anatase TiO2 with 2 Y for Ti and 2 interstitial Li in 8 formula units, lowest arrangement found, stress-free, space group P-1 / DD-PBE0 on r2SCAN+rVV10 geometries (remark: not checked against measurements; the anatase cell is partly reconstructed) / theoretical band gap: 3.75 eV
Zr-substituted perovskite CaTiO3 (6 Zr on Ti sites per 8 formula units), single SQS, zero stress, space group P21 / HSE06 on r2SCAN+rVV10 geometries (remark: not checked against measurements) / theoretical band gap: 4.94 eV